A surface Ru atom (bonded to 6 Al and 4 Ru, and to C and O of the adsorbate; 0.1 Å above the adsorbate-free surface's top heavy atom) beside reacted HCOOH (split into CHO2 (on Al and Ru) and H (on Ru)) on clean (110)-oriented RuAl surface (coverage = 1.00/nm2) was studied in PBEsol ΔSCF on r2SCAN+rVV10 geometries (remark: its lab check passed, but had no case like this; other products may be lower), where its E_B(Ru 3d5/2) − E_B(substrate Ru 3d5/2) equals 0.07 eV.